Simulation summary

When Se 3d core electrons in Cd4SeTe3 in P-43m (reference: 2H-NbSe2, in space group 194) is calculated with r2SCAN, the binding energy below the valence band edge is 53.38 eV, the shift in binding energy is 0.28 eV, the initial-state contribution to the core-level shift is -0.24 eV and the screening contribution to ΔEB is 0.52 eV.

When electron carriers in DyLiO2 in Pnma is calculated with r²SCAN+SOC, the S (900 K, doping 1e+18 cm⁻³) is -716 uV/K, the S (900 K, doping 1e+19 cm⁻³) is -518 uV/K, the S (900 K, doping 1e+20 cm⁻³) is -323 uV/K and the S (900 K, doping 1e+21 cm⁻³) is -148 uV/K.

When K3Fe2O4 in Fdd2 (at 300 K) is calculated with r²SCAN+U, the median free path ℓ of the phonons that carry heat is 7.1 nm, the median phonon group velocity (heat-carrying modes) is 2.5 km s⁻¹ and the median τ of heat-carrying phonons is 2.8 ps.

We ran r2SCAN on La2S5Zr in Pnma (absolute temperature 300 K) and found that its lattice thermal conductivity along the a axis within a single 100 nm grain is 1.2 W m⁻¹ K⁻¹, its grain-interior phonon thermal conductivity parallel to b at 100 nm grain size is 2.1 W m⁻¹ K⁻¹ and its grain-interior phonon thermal conductivity parallel to c at 100 nm grain size is 1.6 W m⁻¹ K⁻¹.

We ran r2SCAN on Lu2O7Si2 in P43212 and found that its one-dimensional rms displacement of Lu atoms at 298 K is 0.061 Å, its one-dimensional rms displacement of Si atoms at 298 K is 0.059 Å and its one-dimensional rms displacement of O atoms at 298 K is 0.078 Å.

We ran r²SCAN+rVV10 and r²SCAN on AlGaInSb3 in Imm2 and found that its strongest IR peak position is 304 1/cm, its highest infrared intensity among the vibrational modes is 177 km/mol, its total intensity of the IR-active modes is 890 km/mol and its ωLO,max is 329 1/cm.

When positive charge carriers (holes) in KB5O6(OH)4·2H2O in Aea2 is calculated with r²SCAN+SOC (remark: The holes are so heavy that they may hop rather than move in bands, which the calculation assumes), the S (300 K, doping 1e+18 cm⁻³) is 712 uV/K, the S (300 K, doping 1e+19 cm⁻³) is 514 uV/K, the S (300 K, doping 1e+20 cm⁻³) is 316 uV/K and the S (300 K, doping 1e+21 cm⁻³) is 124 uV/K.

We ran r²SCAN+U and HSE06 on InSnMoO6 in P42nm and found that its high-frequency dielectric constant ε∞ is 5.00, its lattice contribution to the static dielectric constant is 23.0, its index of refraction (n) is 2.24, its birefringence magnitude is 0.139, its R (below Eg) is 0.146 and its αel is 14.8 Å³ per formula unit.